Computed values

formula; case; theory; remark; result
methyl-terminated amorphous SiO₂ with residual OH (2.8 Si-CH₃ and 1.4 OH per nm²), a model of SiOCH; "tris(dimethylamino)silane adsorbed on a full inhibitor layer of (dimethylamino)trimethylsilane (bound by SiMe3(NMe2) + H* → SiC3H9* + C2H7N; 0.7 per nm²), 1.45 nm² surface unit cell"; optB88-vdW//r2SCAN+rVV10; "not checked against measurements; one patch of a glass that a learned potential made; the slab may have a lower form"; energy change on adsorption of the intact molecule (negative if bound) -1.03 eV
amorphous Al₂O₃ with 7.2 OH/nm²; "MoO2Cl2 adsorbed on a full inhibitor layer of (dimethylamino)dimethyl(octyl)silane (bound by SiMe2(nOct)(NMe2) + H* → SiC10H23* + C2H7N; 2.7 per nm²), 1.11 nm² surface unit cell"; r2SCAN+rVV10; "one patch of a glass that a learned potential made; the slab has a lower form"; "closest approach of the molecule's O to any inhibitor H atom 2.52 Å; elevation of the precursor's Mo above the highest non-hydrogen atom of the undisturbed layer -3.2 Å; Q_Bader(adsorbate) -0.03 e"
TiN(100) (clean surface); "reaction Mo(cht)(CO)3 → Mo(cht)(CO)2* + CO* (Mo(cht)(CO)3 = tricarbonyl(cycloheptatriene)molybdenum) at a full inhibitor layer of 3-hexyne (bound by hexyne → C6H9* + ½ H2; 2.8 per nm²), 1.78 nm² surface unit cell"; rev-vdW-DF2//r2SCAN+rVV10; not checked against measurements; energy change of reaction from isolated reactants to adsorbed products 1.26 eV
amorphous HfO₂ with 6.7 OH/nm²; "reaction OctSH → C8H17S* + H* (by S-H scission; OctSH = 1-octanethiol), 2.39 nm² supercell, gas pressure 10 Pa"; transition-state theory on ωB97M-V//r2SCAN+rVV10; "r2SCAN+rVV10 missed its lab check on sticking probabilities; one patch of a glass that a learned potential made; with estimated vibrations"; base-10 logarithm of the unimolecular rate constant from the adsorbed state in s⁻¹ at 250 °C 7.5
Cu (111), bare; "reaction Co(CO)3(NO) → Co(CO)3* + NO* at a full inhibitor layer of aniline (bound by aniline → C6H6N* + ½ H2; 5.4 per nm²), less one molecule per cell,, 1.48 nm² surface unit cell"; r2SCAN+rVV10; not checked against measurements; energy change of reaction from isolated reactants to adsorbed products 0.74 eV
bare W(110); "reaction [C4H9S]* + Mo(C6H6)2 → [C4H9S]Mo(C6H6)* + C6H6 at a full inhibitor layer of butanethiol (bound by BuSH → C4H9S* + ½ H2; 6.1 per nm²), 1.48 nm² cell"; r2SCAN+rVV10; "not checked against measurements; from a constrained structure, not a true saddle"; Ea from the adsorbed state 9.14 eV
Ru (0001), bare; "reaction HfCp2Me2 → C12H15Hf* + H* (by C-H scission; HfCp2Me2 = bis(cyclopentadienyl)dimethylhafnium) at a full inhibitor layer of bis(dimethylamino)dimethylsilane (bound by SiMe2(NMe2)2 → SiC6H17N2* + ½ H2; 1.9 per nm²), 1.57 nm² supercell, gas pressure 10 Pa"; transition-state theory on r2SCAN+rVV10; "not checked against measurements; an unconfirmed saddle; the inhibitors move aside, over an unknown barrier; with estimated vibrations"; "Arrhenius activation energy of the reaction from the adsorbed state at 250 °C 1.04 eV; log10 of the pre-exponential factor for the reaction from the adsorbed state in s⁻¹ at 250 °C 10.6; base-10 logarithm of the unimolecular rate constant from the adsorbed state in s⁻¹ at 250 °C 0.6; log10(k_−1/s⁻¹) for the reverse step at 250 °C 4.2; log10 of the reactive sticking coefficient at 250 °C -11.7"
bare Mo(110); "reaction [C6H13S]* + MoCl5 → Cl* + [C6H13S]MoCl4* at a full inhibitor layer of hexanethiol (bound by HexSH → C6H13S* + ½ H2; 5.9 per nm²), 1.54 nm² cell"; r2SCAN+rVV10; "not checked against measurements; the top may be a constrained point on the way into the layer"; ETS − E(separated reactants) 0.67 eV